First-principles data

ZrTa4C5 (R-3m), neutral Zr-on-Ta antisite (site 2 of 2), 40-atom cell, from the pure elements
functional: r²SCAN+SOC
remark: doubtful: it includes the strain energy of another functional's geometry
formation energy: -0.60 eV

Al3Ga5Se8 (P3m1, #156), neutral selenium vacancy (V_Se) (site 6 of 8), pure-element reservoirs, 48-atom supercell
functional: r²SCAN+D3(BJ)-ATM
remark: doubtful: it includes the strain energy of another functional's geometry
formation energy: 3.26 eV

HfSiO4 (I41/amd), neutral O vacancy, 36-atom cell, from the pure elements
functional: MACE-MPA-0 (machine-learned potential)
formation energy: 5.93 eV

Cu3AgTa2 (P3m1, #156), neutral copper on the silver site (Cu_Ag), pure-element reservoirs, 24-atom supercell
functional: DFT-r2SCAN
formation energy: -0.06 eV

c-silicon, neutral monovacancy (V_Si), pure-element reservoirs, 32-atom supercell
functional: spline MEAM (force field)
formation energy: 3.83 eV
measured: Si (Fd-3m): vacancy formation energy 3.95 eV (single crystal, from unified metal diffusion and crystal growth defect data)

ZnCdMg4As4 (P1, #1), neutral cadmium on the arsenic site (Cd_As) (next to 1 Cd, 4 Mg and 2 Zn), pure-element reservoirs, 30-atom supercell
functional: PET-OMAD-S (machine-learned potential)
formation energy: 1.95 eV

Cd2SSe (R3m), neutral S-on-Se antisite (site 2 of 2), 32-atom cell, from the pure elements
functional: DFT-r2SCAN
formation energy: -0.10 eV

NbZrCN (P4/mmm, #123), neutral zirconium vacancy (V_Zr), +3.6% biaxial epitaxial strain on (001) (ordered-phase indexing), 32-atom simulation cell, elemental phases as reference
functional: optB88-vdW
remark: doubtful: it includes the strain energy of another functional's geometry
formation energy: 4.32 eV

enargite-type copper thiophosphate, neutral copper on the sulfur site (Cu_S) (site 1 of 3), pure-element reservoirs, 32-atom supercell
functional: DFT-PBE
formation energy: 2.65 eV

WSSe (Pm, #6), neutral selenium vacancy (V_Se) (site 3 of 4), pure-element reservoirs, 24-atom supercell
functional: DFT-PBE
remark: doubtful: it includes the strain energy of another functional's geometry
formation energy: 2.64 eV

AlNi2Ga (Fm-3m, #225), neutral aluminum on the nickel site (Al_Ni), pure-element reservoirs, 32-atom supercell
functional: TPSS
remark: doubtful: it includes the strain energy of another functional's geometry
formation energy: 1.34 eV

ε-indium monoselenide, neutral indium interstitial (In_i), Se-rich chemical potentials, 32 atoms per supercell, biaxial ε_∥ = +2% in (0001)
functional: DFT (LDA)
remark: doubtful: it includes the strain energy of another functional's geometry
formation energy: 1.94 eV

NbTi2N3 (Immm, #71), neutral niobium vacancy (V_Nb), pure-element reservoirs, 30-atom supercell
functional: PET-MAD-S 1.6 (machine-learned potential)
formation energy: 1.15 eV

BaHfO2S (P4mm), neutral Hf interstitial, 30-atom cell, from the pure elements
functional: SevenNet-l3i5 (machine-learned potential)
formation energy: 3.47 eV

Fe3Mn3Ge2 (Amm2, #38), neutral carbon interstitial defect (C_i), pure-element reservoirs, 32-atom supercell
functional: PET-OMat-S (machine-learned potential)
formation energy: -0.02 eV

Sb4S3Te3 (P-1, #2), neutral antimony vacancy (V_Sb) (6-fold site), pure-element reservoirs, 30-atom supercell
functional: WC
remark: doubtful: it includes the strain energy of another functional's geometry
formation energy: 1.16 eV

Sb2AsS2 (C2/m, #12), neutral arsenic interstitial (As_i), pure-element reservoirs, 30-atom supercell
functional: rSCAN
remark: doubtful: it includes the strain energy of another functional's geometry
formation energy: 2.43 eV

SnSiGeO6 (P1, #1), neutral hydrogen interstitial defect (H_i), pure-element reservoirs, 27-atom supercell
functional: PBE+D3(BJ)
remark: doubtful: it includes the strain energy of another functional's geometry
formation energy: 0.04 eV

Cd2Sb2Te5 (P-3m1, #164), neutral antimony vacancy (V_Sb), pure-element reservoirs, 36-atom supercell
functional: PET-OMat-S+D3(BJ) (machine-learned potential)
formation energy: 1.56 eV

scandium aluminate (R3c, #161), neutral scandium on the aluminum site (Sc_Al), pure-element reservoirs, 40-atom supercell
functional: DFT-PBE
formation energy: -0.73 eV

sodium iron arsenide (P4/nmm, #129), neutral sodium vacancy (V_Na), pure-element reservoirs, 24-atom supercell
functional: DFT (LDA)
formation energy: 1.03 eV

NiCo2Si6 (Immm, #71), neutral silicon vacancy (V_Si) (4-fold site), pure-element reservoirs, 36-atom supercell
functional: DFT-r2SCAN
formation energy: 2.33 eV

Li6SbBi (R-3m, #166), neutral antimony vacancy (V_Sb), -0.5% biaxial strain in the (0001) plane (cubic {111}), 32-atom supercell, referenced to the pure elements
functional: PBE+D3
remark: doubtful: it includes the strain energy of another functional's geometry
formation energy: 3.67 eV

LaSbTe (P4/nmm, #129), neutral tellurium interstitial (Te_i), pure-element reservoirs, 24-atom supercell
functional: DFT (LDA)
remark: doubtful: it includes the strain energy of another functional's geometry
formation energy: 3.16 eV